Computed values

WNb5 (space group Cmmm) / DFT-PBEsol / lowest optical phonon at the zone centre (negative if imaginary): 141.5 cm⁻¹
In$_{6}$PSb$_{4}$As (space group C2, No. 5) / DFT-PBEsol / shear modulus (Hill average): 22.77 GPa / Young's modulus (Hill average): 58.91 GPa / highest zone-centre vibration of the computed cell: 292.5 cm⁻¹ / energy of mixing from In6PAs5 and In6PSb5 in the C222 structure: 2.597 meV/atom / Poisson's ratio (Hill average): 0.294 / Vickers hardness (empirical estimate): 3.438 GPa
Mn$_{4}$Pt$_{4}$BiSb$_{3}$ (space group P-43m, No. 215) / PET-OMat-S (machine-learned potential) (remark: without LO-TO splitting) / top optical phonon: 193 cm⁻¹
half-Heusler lithium zinc phosphide, (111)-plane biaxial strain: -2% / DFT-r2SCAN / lattice constant a: 5.641 Å / density: 3.823 g/cm³ / mean distance to the nearest neighbour: 2.431 Å / shortest distance from Li to its first shell of neighbours: 2.434 Å / longest distance from Li to its first shell of neighbours: 2.469 Å / strain normal to the (111) plane: 0.757 % [expt.: unstrained LiZnP (antifluorite type, F-43m): a = 5.78 Å]
Cd$_{2}$HgZn$_{3}$S$_{6}$ (space group P3m1, No. 156), (10-10)-plane biaxial strain: -1% / PET-MAD-S 1.6+D3(BJ) (machine-learned potential) / volume: 21.9 Å³ per atom
ordered Ta$_{0.5}$Nb$_{0.5}$As$_{1.25}$P$_{0.75}$ (space group P1, No. 1) / r2SCAN+rVV10+SOC (remark: doubtful: it includes the strain energy of another functional's geometry) / energy of formation: -0.65 eV per atom
wolframite-type InVO4 (space group P2/c), +0.75% biaxial strain in the (100) plane / HSE12s / theoretical band gap: 3.27 eV
ordered Co$_{2}$Al$_{2}$Si$_{0.5}$Ge$_{0.5}$ (space group C2/m, No. 12) / N12 / volume: 12.8 Å³ per atom
scheelite lutetium orthoniobate / DFT-HSE06 / theoretical smallest direct gap: 5.584 eV
TaIrAuNi (space group I-4m2) / PBEsol+DMFT / largest lasting moment of a d shell in the paramagnet: 0.078 μB / largest instantaneous moment of a d shell: 1.015 μB / mass enhancement of the quasiparticles: 1.193
KCu$_{3}$O$_{2}$ (space group P-3m1, No. 164) / DFT-r2SCAN (remark: without LO-TO splitting) / top optical phonon: 642 cm⁻¹
LaScPt$_{2}$Ga$_{2}$ (space group P-3m1, No. 164) / DFT-PBEsol (remark: without LO-TO splitting) / top optical phonon: 239 cm⁻¹
delta-AuSn (space group P6$_{3}$/mmc, No. 194), +1% strain along [0001], no Poisson relaxation / DFT-PBEsol / lowest optical phonon at the zone centre (negative if imaginary): 53.20 cm⁻¹
ordered Ga$_{0.75}$Al$_{0.25}$P$_{0.25}$As$_{0.75}$ (space group Pmm2, No. 25) / r2SCAN+rVV10 (remark: doubtful: it includes the strain energy of another functional's geometry) / energy of formation: -0.50 eV per atom
LiSrCuF$_{6}$ (space group P312, No. 149), uniaxial strain ε = +2.25% along [1-100] / DFT (LDA) / volume: 12.3 Å³ per atom
Be2Cd2HgS5 (space group R3m) / DFT-HSE06 / theoretical smallest direct gap: 1.723 eV
Fe$_{2}$Al$_{3}$ (space group P-3m1, No. 164), cell parameters taken from Fe$_{2}$Ga$_{3}$ / WC / density of states within about 0.2 eV of the Fermi level: 0.757 states/eV per atom / spin polarisation near the Fermi level: -52.84 % / largest spin moment on one atom: 1.762 μB
In6Te3SeS2 (space group P1) / HSE06+D3(BJ) / volume: 26.9 Å³ per atom
Hf$_{5}$ZrO$_{6}$ (space group P-6, No. 174), shear strain of +3% between the [1-100] and [0001] directions / HISS (remark: doubtful) / theoretical smallest direct gap: 0.298 eV
PdAg (space group Fddd, No. 70) / r2SCAN+D3(BJ) / density of states within about 0.4 eV of the Fermi level: 0.431 states/eV per atom
alpha-ThSi2-type lanthanum disilicide / AM05 / density of states within about 0.2 eV of the Fermi level: 0.459 states/eV per atom
ZrTiNiSi$_{3}$ (space group Amm2, No. 38) / DFT-PBEsol (remark: without LO-TO splitting) / top optical phonon: 411 cm⁻¹
copper (space group R-3m, No. 166) / MEAM (force field) / energy relative to the fcc structure: 4.96 meV/atom
InAl$_{4}$BiSb$_{4}$ (space group Cm, No. 8) / PET-MAD-S 1.6+D3(BJ) (machine-learned potential) (remark: without LO-TO splitting) / top optical phonon: 318 cm⁻¹
NbMo5 (space group Cmmm) / DFT-PBEsol / lowest optical phonon at the zone centre (negative if imaginary): 170.3 cm⁻¹ / electron-phonon coupling constant λ: 0.315 / electrons' mean free path at 300 K: 14.78 nm
K2ScInI4Br2 (space group P-1) / DFT-PBEsol (remark: without LO-TO splitting) / top optical phonon: 240 cm⁻¹
Zr$_{3}$S$_{2}$Se$_{4}$ (space group R3, No. 146), P = 1 GPa / HSE06+D3 / theoretical band gap: 1.14 eV
SrMgZn2F8 (space group Cmmm), +2.4% biaxial strain in the (001) plane / DFT-r2SCAN / static permittivity: 9.8
Cd$_{5}$HgSe$_{2}$Te$_{4}$ (space group C2, No. 5) / r2SCAN+D3(BJ)-ATM / energy of formation: -0.52 eV per atom
anti-CdI2-type ditantalum carbide, shear strain of +3.6% between the [11-20] and [1-100] directions / rSCAN / density of states within about 0.2 eV of the Fermi level: 0.230 states/eV per atom
TaZr$_{2}$Ge$_{6}$ (space group C222, No. 21) / PET-OMat-S (machine-learned potential) (remark: without LO-TO splitting) / top optical phonon: 247 cm⁻¹
Cu$_{3}$AsS$_{4}$ (space group I-42m, No. 121) / MACE-MPA-0 (machine-learned potential) (remark: without LO-TO splitting) / top optical phonon: 288 cm⁻¹